Calculated properties

Within r2SCAN+U, Ni<sub>2</sub>Ga<sub>2</sub>O<sub>5</sub> [P2] is found to have an E<sub>form</sub> of -1.8 eV/atom. RuO<sub>3</sub> [Imma] was studied in r2SCAN+rVV10, where its E<sub>form</sub> equals -0.9 eV/atom. MnRhIr [P4/mmm] was studied in DFT (r2SCAN), where its E<sub>form</sub> equals -0.3 eV/atom. YPtCrO5 [Pmn21] was studied in r2SCAN+U, where its E<sub>form</sub> equals -2.3 eV/atom. MgB6H5 [Imma] was studied in DFT (r2SCAN), where its E<sub>form</sub> equals -0.2 eV/atom. La<sub>2</sub>CuTiO<sub>6</sub> [Pmc2<sub>1</sub>] was studied in hybrid DFT (HSE06), where its E<sub>form</sub> equals -2.9 eV/atom. MnZrSe<sub>3</sub> [P-31c] was studied in r2SCAN+rVV10, where its E<sub>form</sub> equals -1.3 eV/atom. Within r2SCAN+U, KMn2F7 [Cmce] is found to have an E<sub>form</sub> of -2.8 eV/atom. Li<sub>2</sub>Ba<sub>2</sub>Mn<sub>6</sub>P<sub>4</sub>OSe<sub>2</sub> [I4/mmm] was studied in DFT (r2SCAN), where its E<sub>form</sub> equals -1.2 eV/atom. ZrGeO4 [I41/a] was studied in DFT (r2SCAN), where its E<sub>form</sub> equals -2.8 eV/atom. Within DFT (r2SCAN), Sr<sub>2</sub>CoN<sub>2</sub> [I4/mmm] is found to have an E<sub>form</sub> of -0.7 eV/atom. NaBeSb [P4/nmm] was studied in DFT (r2SCAN), where its E<sub>form</sub> equals -0.3 eV/atom.